Calculations on lanthanum-doped HfO2 in the polar Pca2_1 phase, La on 6.25% of cation sites with compensating V_O on 1.56% of O sites ((001) thin film, in-plane biaxial strain 0%, one Hf30La2O63 quasirandom supercell, homogeneous ferroelectric switching with the path passing through the tetragonal polymorph) with r²SCAN+rVV10 (remark: this method missed its lab check; the tetragonal structure is distorted; real films switch at far lower fields) yield a theoretical intrinsic coercivity from the steepest slope of the polarization-reversal path, forward of 13.8 MV/cm and an intrinsic E_c from the steepest slope of the path (backward) of 10.2 MV/cm.
Calculations on polar orthorhombic (Pca21) Hf0.25Zr0.75O2 with Ba on 3.12% of the cation sites and compensating vacancies on 1.56% of the O sites (stress-free, one quasi-random Zr24Hf7BaO63 cell, uniform polarization reversal with the polar and spacer layers swapping roles) with PBEsol (remark: the same calculation in r2SCAN+rVV10 missed its lab check; real films switch at far lower fields) yield a theoretical intrinsic coercivity from the steepest slope of the polarization-reversal path, forward of 10.7 MV/cm and an intrinsic E_c from the steepest slope of the path (backward) of 9.2 MV/cm.
Calculations on ferroelectric orthorhombic (Pca2_1) HfO2 with 3.12% uncompensated oxygen vacancies (per O site) (film normal (001), -2% biaxial strain, Hf32O62 supercell, collective polarization reversal through the tetragonal phase) with PBEsol (remark: the same calculation in r2SCAN+rVV10 missed its lab check; real films switch at far lower fields) yield a theoretical intrinsic coercivity from the steepest slope of the polarization-reversal path, forward of 18.6 MV/cm and an intrinsic E_c from the steepest slope of the path (backward) of 18.1 MV/cm.
Calculations on wz-AlN with a cation-site Y concentration of 33.3% (uniform switching path through layered-hexagonal, (0001) film, ε_biax = +1%, one quasirandom Al32Y16N48 cell) with r2SCAN (remark: the same calculation in r2SCAN+rVV10 missed its lab check; real films switch at far lower fields) yield a theoretical intrinsic coercivity from the steepest slope of the polarization-reversal path, forward of 26.9 MV/cm and an intrinsic E_c from the steepest slope of the path (backward) of 27.3 MV/cm.